Computed values

At the TPSSh level, In4Sb4SeS3 in Cm (remark: doubtful: it includes the strain energy of another functional's geometry) shows a mixing enthalpy with respect to Pm InSbSe and Pm InSbS of -1.217 meV per atom.